Computed values

We ran r²SCAN+rVV10 on a free-standing ZrO2 slab (parent phase: polar orthorhombic Pca21, orientation: (001), cation layers: 2) (c as the polar axis, uptake of 2 H2O per surface plus transfer of 1 H⁺ from the positive to the negative surface, cell area 27 Å²) (remark: not checked against measurements) and found that its mean d(M–O_2c) at the P⁺ surface is 2.02 Å, its average Bader charge on O atoms bonded to 2 cations at the positively polarized surface is -1.29 e, its mean distance from OH to its 2 neighboring cations at the surface with positive polarization charge is 2.18 Å and its average Bader charge qB of OH bridging 2 cations on the positively polarised face is -0.68 e.

We ran r²SCAN+rVV10 on a free-standing (001) film of 6 cation layers cut from tetragonal (P42/nmc) Hf0.5Zr0.5O2 (indexed on a 3.6 × 3.6 × 5.2 Å cell, Hf and Zr in alternate planes, with 2 H2O taken up on each face per 26 Å² cell) (remark: not checked against measurements; it may have no barrier to the lower form; only metastable) and found that its average bond length d_avg of surface O coordinated to 2 metal atoms is 2.00 Å, its Bader partial charge averaged over surface oxygen atoms bridging 2 cations is -1.26 e, its average bond length d_avg of surface O coordinated to 3 metal atoms is 2.12 Å, its Bader partial charge averaged over surface oxygen atoms bridging 3 cations is -1.34 e, its average bond length d_avg of surface O coordinated to 4 metal atoms is 2.19 Å and its Bader partial charge averaged over surface oxygen atoms bridging 4 cations is -1.34 e.

We ran r²SCAN+rVV10 on a free-standing (101) film of 7 cation layers cut from polar orthorhombic (Pca21) HfO2 (polar axis c, bare) (remark: not checked against measurements; it may have no barrier to the lower form; only metastable) and found that its mean d(M–O_2c) at the P⁺ surface is 2.00 Å, its average Bader charge on O atoms bonded to 2 cations at the positively polarized surface is -1.26 e, its mean d(M–O_3c) at the P⁺ surface is 2.13 Å and its average Bader charge on O atoms bonded to 3 cations at the positively polarized surface is -1.32 e.

When a substrate-free brookite-type TiO2 film ((001) orientation, 6 cation layers) (indexing cell 9.2 Å × 5.4 Å × 5.1 Å, H2O uptake of 5 per 50 Å² per side) is calculated with r²SCAN+rVV10 (remark: not checked against measurements; some molecules are loosely bound and turn easily; sensitive to the arrangement of H), the average metal–oxygen bond distance for O bonded to 2 cations on the side with the lower vacuum level is 1.84 Å, the average Bader charge of 2-fold cation-coordinated oxygen at the lower-vacuum-level surface is -1.09 e, the average metal–oxygen bond distance for O bonded to 3 cations on the side with the lower vacuum level is 1.96 Å, the average Bader charge of 3-fold cation-coordinated oxygen at the lower-vacuum-level surface is -1.18 e, the mean bond length of OH with 1 nearest-neighbour cation at the face of lower vacuum energy is 1.93 Å and the average Bader charge of OH bonded to 1 cation on the surface with the lower vacuum level is -0.62 e.